{"compound": "InSiTe3", "space_group": "P-31m", "system": "-0.5% biaxial strain in the (0001) plane", "method": "rev-vdW-DF2", "volume [A^3/atom]": 31}
{"compound": "Al3GaP3Sb", "space_group": "R3m, rhombohedral", "method": "HISS+SOC", "conduction-band effective mass [m₀]": 0.25}
{"compound": "CoFe2Ge", "space_group": "F-43m, cubic", "system": "(110) biaxial strain, ε∥ = +2%, ε⊥ = 0", "method": "WC", "computed E_gap [eV]": 0.0}
{"compound": "NiPt4RuSi4", "space_group": "Amm2, orthorhombic", "system": "uniaxially strained by -0.5% along [100]", "method": "PET-OMat-S (machine-learned potential)", "volume [A^3/atom]": 14}
{"compound": "Rh4AlHf5", "space_group": "P4/mmm, tetragonal", "method": "DFT-r2SCAN", "near-Fermi-level density of states (DOS, window half-width ≈ 0.2 eV) [states/eV per atom]": 0.756}
{"compound": "La3Rh4Sn4", "space_group": "Immm", "method": "DFT-PBEsol", "volume [A^3/atom]": 23}
{"compound": "HfPdSb", "space_group": "P-62m", "system": "-0.5% biaxial strain in the (0001) plane", "method": "DFT-HSE06", "near-Fermi-level density of states (DOS, window half-width ≈ 0.2 eV) [states/eV per atom]": 0.645}
{"compound": "Ga2Ba3Ge2", "space_group": "Immm, orthorhombic", "method": "DFT-r2SCAN", "volume [A^3/atom]": 31}
{"compound": "SrMnNiGe2", "space_group": "C2", "method": "r2SCAN+rVV10", "computed E_gap [eV]": 0.0}
{"compound": "HfTi2SrO6", "space_group": "P-6m2, hexagonal", "method": "DFT-HSE06", "maximum local spin moment [Bohr magnetons]": 0.884}
{"compound": "GaMnGe", "space_group": "P4/nmm, tetragonal", "system": "FM", "method": "AM05", "near-Fermi-level density of states (DOS, window half-width ≈ 0.4 eV) [states/eV per atom]": 0.588, "spin polarization P close to the Fermi level [%]": -1.37}
{"compound": "Pd3Ni3Ag2AuSn6", "space_group": "R3", "method": "r2SCAN+SOC", "near-Fermi-level density of states (DOS, window half-width ≈ 0.4 eV) [states/eV per atom]": 0.336}